DFT results

compound	space group	system	functional	remark	highest-frequency Γ mode without LO–TO splitting [cm^-1]
Ga6P3As2Sb	P-4m2	-	r2SCAN	without LO-TO splitting	364
CsCuSe	Cmcm	-	PBEsol	without LO-TO splitting	339
cubic TaTi3C4	No. 221	-	MACE-MPA-0 (machine-learned potential)	without LO-TO splitting	599
monoclinic ordered PbZnSe0.5S0.5Te	No. 6	in the unit cell of Pb2Sn2SeSTe2	PBEsol	doubtful: a control may not isolate what it is meant to, or may not be quite as described; without LO-TO splitting	304
tetragonal Sr2Ca2Bi2S	No. 139	uniaxially strained by -4.5% along [001]	HSE06	without LO-TO splitting	376
Y4BNS2	P2/m	-	PBEsol	without LO-TO splitting	507
orthorhombic Nb5Ag	No. 65	uniaxially strained by +3% along [100]	r2SCAN	without LO-TO splitting	231
rhombohedral Ge2Pb7C	No. 160	-	PBEsol	without LO-TO splitting	426
Ca3Sn2Cu2As4	P-3m1	-	PBEsol	without LO-TO splitting	241
trigonal Ba3SnTi2O9	No. 164	-	rigid-ion Morse (force field)	without LO-TO splitting	757
triclinic AgZnVSO3	No. 1	-	r2SCAN	without LO-TO splitting	869
BaSnZr2O6	Imm2	-	SevenNet-l3i5+D3(BJ) (machine-learned potential)	without LO-TO splitting	775
rhombohedral YNi2Zn	No. 166	-	HSE06	without LO-TO splitting	249
orthorhombic Na2HgSiS2Se2	No. 42	-	r2SCAN	without LO-TO splitting	495
L10 NiFe	P4/mmm	+1.5% biaxial strain in the (110) plane, other dimensions held	SevenNet-l3i5 (machine-learned potential)	without LO-TO splitting	211
Al3PAs2	P3m1	-	r2SCAN	without LO-TO splitting	435
orthorhombic RuRhPtAl3	No. 38	biaxially strained by -3% in the (001) plane	PET-OMAD-S (machine-learned potential)	without LO-TO splitting	390
orthorhombic Ba3CdO4	No. 65	-	SOGGA	without LO-TO splitting	441
monoclinic PbSi5	No. 12	biaxially strained by +2.4% in the (001) plane	r2SCAN	without LO-TO splitting	486
BaBi	P-6m2	-	LDA	without LO-TO splitting	105
tetragonal NaAuZn2Sn	No. 107	in the unit cell of SrAuZn2Sn	HISS	without LO-TO splitting	161
tetragonal Ta2W2Mo	No. 107	uniaxially strained by +3% along [100]	EAM (force field)	without LO-TO splitting	200
rhombohedral ordered InP0.25Sb0.75	No. 160	biaxially strained by -4.5% in the (0001) plane	PET-OMAD-S (machine-learned potential)	without LO-TO splitting	302
orthorhombic Be4Se3O	No. 38	-	MACE-MPA-0 (machine-learned potential)	without LO-TO splitting	610